Calculated properties

## Cu [Fm-3m, no. 225], periodically ordered alloy containing 1 Ni_Cu per 16 Cu lattice sites, charge-neutral Cu15Ni supercell (Im-3m) under uniaxial tensile stress along [110]
r2SCAN results
distance between the Cu-Cu neighbours that the load stretches most (at 8.8% tensile strain): 2.757 Å
distance between the Cu-Cu neighbours that the load stretches most (at 10% tensile strain): 2.788 Å